* barium-doped Hf0.5Zr0.5O2 in the polar Pca2_1 phase, Ba on 6.25% of cation sites with compensating V_O on 3.12% of O sites, (001) film, +2% biaxial strain, Hf15Zr15Ba2O62 SQS cell, single domain, axis 1 = long axis, axis 3 ∥ P (fluorite reference): r2SCAN+rVV10 (remark: not checked against measurements) effective d33 of a film clamped by its substrate, along the film normal -7.33 pm/V
* compacted amorphous SiO2, one He atom: rev-vdW-DF2 on r2SCAN+rVV10 geometries (remark: not checked against measurements; the glass is a bond-switching model) solution energy E_sol at the lowest-energy site (gas-phase reference, negative = bound, median over 5 simulation cells) -0.04 eV
* amorphous InGaZnO4 of low density (5.53 g/cm³), O atom (bonded to 1 In, 1 Ga and 2 Zn; 3.59 Å from the defect) at an O vacancy holding one H (charge +1; as H on metal; the missing O was bonded to 2 In and 1 Ga; nearest metals In at 2.1 Å, In at 2.2 Å, Ga at 2.9 Å, Zn at 3.8 Å and Zn at 4.1 Å): HSE06 on r2SCAN geometries (remark: such values missed their lab check; a learned potential made the glass) C_Q (e²qQ/h) of ¹⁷O -3.06 MHz
* F_O in amorphous In-Ga oxide (In:Ga = 3:1), in place of an O atom that had three In nearest neighbors at 2.06, 2.07 and 2.10 Å: DFT-r2SCAN (remark: a learned potential made the glass; not checked against measurements; one site in one model; in a larger cell the conduction band may take its electrons) charge-state transition level (+/-) under the CBM -1.14 eV
* amorphous oxide of Ga and Zn in the atomic ratio 5:1, Ga atom (neighbours O at 1.83, 1.86, 1.87 and 1.90 Å; nearest metal Ga at 2.97 Å; 4.62 Å from the defect) at an O vacancy holding one H (charge 0; as H on metal; the missing O was bonded to 3 Ga; nearest metals Ga at 1.7 Å, Ga at 1.8 Å, Ga at 2.0 Å, Ga at 3.2 Å and Ga at 3.5 Å): LAK on r2SCAN geometries (remark: a learned potential made the glass; this form is never the stable one in HSE06) s-orbital spin population in the atom's PAW sphere 0.006 electrons, p-projected spin density integrated over the atomic PAW sphere 0.005 electrons, l = 2 spin population in the atom's PAW augmentation sphere 0.001 electrons
* (0001) surface of β-Si3N4 with NH2 and NH coverages of 6.0 and 6.0 nm⁻², Cl atom (in C3H7Cl2Si; bonded to Si; one of 2 alike) of the adsorbed product of the step N-H* + Si(nPr)Cl3 → N-Si(nPr)Cl2* + HCl, surface concentration Γ = 0.67 nm⁻²: r2SCAN on r2SCAN+rVV10 geometries (remark: the product may have lower forms) Bader atomic charge q(Cl) in the electronic ground state -0.78 e, Bader charge on Cl in the core-hole state, including the charge of the hole 0.00 e, gain in QTAIM electron population of the adsorbate due to the core hole (exaggerates the charge transfer) 0.15, range of initial-state Cl 2p3/2 core-level shifts among like atoms (max − min) 0.24 eV
* gas-phase dissociative ionization e⁻ + AlH2(NEtMe2) → AlH(NEtMe2) + H⁺ + 2 e⁻: ωB97M-V//ωB97X-D3(BJ) (remark: not checked against measurements) thermodynamic threshold energy at 0 K 15.80 eV
* polar orthorhombic (Pca21) ZrO2 with In on 12.5% of the cation sites and compensating vacancies on 3.12% of the O sites, stress-free, one quasi-random Zr28In4O62 cell, single domain, axis 1 the long one and 3 along the polarization as counted from fluorite: DFT (LDA) (remark: not checked against measurements) piezoelectric charge constant d33 -2.8 pm/V, piezoelectric charge constant d31 -0.3 pm/V, piezoelectric charge constant d32 -2.7 pm/V, piezoelectric charge constant d15 -0.5 pm/V, piezoelectric charge constant d24 10.1 pm/V, piezoelectric strain coefficient d33,f of a laterally clamped film, along c -3.94 pm/V
* Ru(C6H6)(chd) adsorbed on Ru(0001) precovered with 1.3 C6H6 per nm², 1.59 nm² cell, chd: 1,3-cyclohexadiene: RPBE//rev-vdW-DF2 (remark: the same calculation in rev-vdW-DF2 missed its lab check on clean surfaces) adsorption energy E_ads (negative = bound) 0.70 eV, change in adsorbate binding energy from the clean surface (positive = weakened, negative = strengthened) 0.50 eV
* gas-phase dissociative ionization e⁻ + Mo(NtBu)2H2 → Mo(NtBu)H2⁺ + NtBu + 2 e⁻: ωB97M-V//ωB97X-D3(BJ) (remark: not checked against measurements; the double hybrid and the other functionals disagree) thermodynamic threshold energy at 0 K 11.71 eV
* breaking of the silicon-silicon bond in Si(OH)2F-SiH3 (a molecular model of silicon) by the OH⁻ ion in water, 3 additional explicit water molecules, 1 M etchant, associative mechanism: r2SCAN-D4/SMD//B3LYP-D4 (remark: this method missed its lab check) G(reactant complex) − G(separated reactants) at 25 °C -29.7 kJ/mol, ΔG‡(TS1) vs. separated reactants (Si–O formation, 25 °C) 17.1 kJ/mol, ΔG for forming the first intermediate, an adduct, from the separate reactants at 25 °C -22.9 kJ/mol, relative Gibbs energy of TS2 (Si-Si cleavage, 25 °C, separated reactants = 0) 2.7 kJ/mol, Gibbs energy of the 2nd intermediate with respect to the infinitely separated reactants at 25 °C (bond ruptured, new group attached to the centre) -29.4 kJ/mol, G_rel of the 3rd TS (H transfer, T = 25 °C, zero at separated reactants) -34.8 kJ/mol
* Ge-alloyed polar Pca2₁ ZrO2 with Ge on 6.25% of cation sites, Zr30Ge2O64 SQS supercell, one configuration, matched to the polar phase's (111) plane at +2% biaxial strain, own lowest-energy orientation: DFT-PBEsol (remark: not checked against measurements; the polar phase is strongly distorted; the best-oriented polar phase is strongly distorted) total energy relative to the ferroelectric orthorhombic (Pca2_1) film 0.0 meV per formula unit
* rock salt AlN with Sc on 12.5% of the cation sites, stress-free, one quasi-random Al42Sc6N48 cell: HSE06 on r2SCAN+rVV10 geometries (remark: the same calculation in r2SCAN+rVV10 missed its lab check) E − Ewz 223.8 meV per formula unit
* 2H-molybdenum ditelluride (P6_3/mmc, No. 194), phosphorus-for-tellurium substitution (P_Te): DD-RSH-CAM (remark: may be too deep; this method missed its lab check) charge-state transition level (0/-) referenced to the VBM 0.43 eV, charge-state transition level (0/-) under the CBM 0.71 eV
* amorphous 3:1:2 indium-gallium-zinc oxide, O atom (bonded to 2 In and 1 Zn; to 2 In and 2 Zn without the defect; 3.11 Å from the defect) at an O vacancy (charge +2; the missing O was bonded to 3 In and 1 Zn; nearest metals Zn at 1.9 Å, In at 2.3 Å, In at 2.4 Å, In at 2.6 Å and In at 3.4 Å): DFT-r2SCAN (remark: such values missed their lab check; a learned potential made the glass; includes a lasting rearrangement of the glass) C_Q (e²qQ/h) of ¹⁷O 5.12 MHz, ηQ 0.35
* 180° ferroelectric domain wall parallel to (010) in the polar orthorhombic (Pca2_1) phase of ZrO2, same tetragonal pattern in both domains, half-unit-cell polar-layer offset, +1.5% strain along a and 0% along b, both perpendicular to the polarization: DFT-r2SCAN (remark: not checked against measurements) areal energy density of the domain wall 241.5 mJ/m², rigid-wall hopping barrier for one step, O staying in its cation tetrahedron 42.0 mJ/m², ΔP across the wall (O staying in its cation tetrahedron) 95.9 μC/cm²